Crystal, System, Theory, d_min(H-Cu) [Å], net Bader charge of the H solute atom [e], "GB expansion along the plane normal, referenced to the clean GB [Å]"
H at the Σ5 (210)[001] symmetric tilt grain boundary in fcc Cu, "interstitial, 7.0 solute atoms per nm²", r2SCAN meta-GGA, 1.79, -0.29, 0.19